Calculated properties

With phonons at Γ and the response to a field (r²SCAN+rVV10), we obtain for Ba3CaCe3ThAs8 (R-3m) (temperature: 600, bands: hse06, carriers: holes, doping: 19) a static relative permittivity supplied to AMSET of 29.2 and a polar phonon effective energy ħω_eff of 24 meV.
With phonons at Γ and the response to a field (r²SCAN), we obtain for ordered Cd0.25Zn0.75Sb2 (C2, no. 5) (temperature: 900, bands: hse06, carriers: electrons, doping: 19) a static relative permittivity supplied to AMSET of 13.7 and a polar phonon effective energy ħω_eff of 17 meV.
Calculations on Ti3Nb3SbTe13 (R3m, no. 160) (temperature: 600, bands: hse06, carriers: holes, doping: 21) with phonons at Γ and the response to a field (r²SCAN+rVV10) yield a static relative permittivity supplied to AMSET of 26.6 and a polar phonon effective energy ħω_eff of 20 meV.
With phonons at Γ and the response to a field (r²SCAN+rVV10), we obtain for ordered Ge1.5Si0.5Te3 (R3, no. 146) (temperature: 600, bands: hse06, carriers: electrons, doping: 19) a static relative permittivity supplied to AMSET of 11.1 and a polar phonon effective energy ħω_eff of 23 meV.
Calculations on Cu2MoO4 (P2/c) (temperature: 900, bands: hse06, carriers: holes, doping: 19) with phonons at Γ and the response to a field (r²SCAN+U) yield a static relative permittivity supplied to AMSET of 11.9 and a polar phonon effective energy ħω_eff of 51 meV.
Calculations on Ag2CuTaTe4 (P-42m, no. 111) (temperature: 600, bands: hse06, carriers: electrons, doping: 19) with phonons at Γ and the response to a field (r²SCAN) yield a static relative permittivity supplied to AMSET of 7.5 and a polar phonon effective energy ħω_eff of 13 meV.
With phonons at Γ and the response to a field (r²SCAN+rVV10), we obtain for AuAlTe2 (Ibam, no. 72) (temperature: 900, bands: hse06, carriers: electrons, doping: 19) a static relative permittivity supplied to AMSET of 9.6 and a polar phonon effective energy ħω_eff of 36 meV.
With phonons at Γ and the response to a field (r²SCAN), we obtain for Li3Sr2NbP4 (P-3m1, no. 164) (temperature: 900, bands: hse06, carriers: holes, doping: 19) a static relative permittivity supplied to AMSET of 15.4 and a polar phonon effective energy ħω_eff of 30 meV.
Calculations on P4Se3 (R3m, no. 160) (temperature: 600, bands: hse06, carriers: holes, doping: 21) with phonons at Γ and the response to a field (r²SCAN+rVV10) yield a static relative permittivity supplied to AMSET of 5.7 and a polar phonon effective energy ħω_eff of 26 meV.
With phonons at Γ and the response to a field (r²SCAN+rVV10), we obtain for β-Mg3As2 (P-3m1, no. 164) (temperature: 900, bands: hse06, carriers: electrons, doping: 19) a static relative permittivity supplied to AMSET of 21.1 and a polar phonon effective energy ħω_eff of 32 meV.
Calculations on NaMoO2 (P-1, no. 2) (temperature: 900, bands: hse06, carriers: electrons, doping: 19) with phonons at Γ and the response to a field (r²SCAN) yield a static relative permittivity supplied to AMSET of 12.3 and a polar phonon effective energy ħω_eff of 59 meV.
With phonons at Γ and the response to a field (r²SCAN+rVV10), we obtain for HgAsP (P41212) (temperature: 600, bands: hse06, carriers: holes, doping: 19) a static relative permittivity supplied to AMSET of 19.6 and a polar phonon effective energy ħω_eff of 9 meV.
Calculations on LiZr2RhIrCuSn2 (R3m, no. 160) (temperature: 600, carriers: holes, doping: 19) with phonons at Γ and the response to a field (r²SCAN+rVV10) yield a static relative permittivity supplied to AMSET of 36.7 and a polar phonon effective energy ħω_eff of 19 meV.
With phonons at Γ and the response to a field (r²SCAN+U), we obtain for NaLiAg6Ni2Pd2O12 (R3, no. 146) (temperature: 600, bands: hse06, carriers: electrons, doping: 19) a static relative permittivity supplied to AMSET of 14.0 and a polar phonon effective energy ħω_eff of 43 meV.
With phonons at Γ and the response to a field (r²SCAN), we obtain for ScGeSbTe4 (Pnma, no. 62) (temperature: 900, bands: hse06, carriers: holes, doping: 19) a static relative permittivity supplied to AMSET of 61.8 and a polar phonon effective energy ħω_eff of 15 meV.
With phonons at Γ and the response to a field (r²SCAN+rVV10), we obtain for chalcopyrite CuGaTe2 (I-42d) (temperature: 300, carriers: holes, doping: 19) a static relative permittivity supplied to AMSET of 13.3 and a polar phonon effective energy ħω_eff of 25 meV.
With phonons at Γ and the response to a field (r²SCAN), we obtain for TiAuAl (F-43m, no. 216) (temperature: 300, bands: hse06, carriers: holes, doping: 19) a static relative permittivity supplied to AMSET of 26.4 and a polar phonon effective energy ħω_eff of 31 meV.
Calculations on Bi2GaAsTe6 (R3, no. 146) (temperature: 900, bands: hse06, carriers: holes, doping: 19) with phonons at Γ and the response to a field (r²SCAN+rVV10) yield a static relative permittivity supplied to AMSET of 28.5 and a polar phonon effective energy ħω_eff of 14 meV.
Calculations on SnGeTe2 (R3m) (temperature: 600, bands: hse06, carriers: holes, doping: 19) with phonons at Γ and the response to a field (r²SCAN) yield a static relative permittivity supplied to AMSET of 90.3 and a polar phonon effective energy ħω_eff of 17 meV.
With phonons at Γ and the response to a field (r²SCAN+rVV10), we obtain for W3Te4Se2 (C2/c, no. 15) (temperature: 900, bands: hse06, carriers: electrons, doping: 19) a static relative permittivity supplied to AMSET of 14.0 and a polar phonon effective energy ħω_eff of 25 meV.
With phonons at Γ and the response to a field (r²SCAN+rVV10), we obtain for CdTe (P6422) a static relative permittivity supplied to AMSET of 17.7 and a polar phonon effective energy ħω_eff of 12 meV.
Calculations on Ga4SnTe9 (P4) (temperature: 600, bands: hse06, carriers: electrons, doping: 19) with phonons at Γ and the response to a field (r²SCAN+rVV10) yield a static relative permittivity supplied to AMSET of 23.6 and a polar phonon effective energy ħω_eff of 17 meV.
With phonons at Γ and the response to a field (r²SCAN+rVV10), we obtain for BiCdI2 (P-3m1, no. 164) (temperature: 600, bands: hse06, carriers: electrons, doping: 19) a static relative permittivity supplied to AMSET of 12.1 and a polar phonon effective energy ħω_eff of 14 meV.
With phonons at Γ and the response to a field (r²SCAN), we obtain for LiTl2ZnScTe4 (R3m) (temperature: 600, bands: hse06, carriers: holes, doping: 19) a static relative permittivity supplied to AMSET of 21.8 and a polar phonon effective energy ħω_eff of 16 meV.
Calculations on PbPtSe3 (Pnma, no. 62) (temperature: 600, bands: hse06, carriers: electrons, doping: 19) with phonons at Γ and the response to a field (r²SCAN+rVV10) yield a static relative permittivity supplied to AMSET of 31.7 and a polar phonon effective energy ħω_eff of 10 meV.
Calculations on Pb7Bi4Se13 (C2/m) with phonons at Γ and the response to a field (r²SCAN+rVV10) yield a static relative permittivity supplied to AMSET of 96.0 and a polar phonon effective energy ħω_eff of 17 meV.
Calculations on Sb2TeSe2 (R3m, no. 160) (temperature: 600, bands: hse06, carriers: electrons, doping: 19) with phonons at Γ and the response to a field (r²SCAN+rVV10) yield a static relative permittivity supplied to AMSET of 127.1 and a polar phonon effective energy ħω_eff of 20 meV.
Calculations on Bi6MoO12 (R-3, no. 148) (temperature: 900, bands: hse06, carriers: electrons, doping: 19) with phonons at Γ and the response to a field (r²SCAN) yield a static relative permittivity supplied to AMSET of 77.3 and a polar phonon effective energy ħω_eff of 53 meV.
Calculations on ordered CdTe0.25Se0.75 (Pmm2, no. 25) with phonons at Γ and the response to a field (r²SCAN+rVV10) yield a static relative permittivity supplied to AMSET of 10.2 and a polar phonon effective energy ħω_eff of 24 meV.
With phonons at Γ and the response to a field (r²SCAN+rVV10), we obtain for KNaGa2BiSb7 (Pmn21) (temperature: 600, bands: hse06, carriers: electrons, doping: 19) a static relative permittivity supplied to AMSET of 16.8 and a polar phonon effective energy ħω_eff of 14 meV.
With phonons at Γ and the response to a field (r²SCAN+rVV10), we obtain for AuAsTe (C2/c) (temperature: 600, carriers: holes, doping: 19) a static relative permittivity supplied to AMSET of 32.5 and a polar phonon effective energy ħω_eff of 15 meV.
With phonons at Γ and the response to a field (r²SCAN+rVV10), we obtain for ordered Sn0.5Ge0.5Se (R3m, no. 160) (temperature: 300, bands: hse06, carriers: holes, doping: 19) a static relative permittivity supplied to AMSET of 100.0 and a polar phonon effective energy ħω_eff of 20 meV.